Calculated properties

Ta<sub>2</sub>NbTe<sub>6</sub> (space group C2/m, #12) by revPBE → electronic DOS in a window of about ±0.4 eV centered on the Fermi energy 0.387 states/eV per atom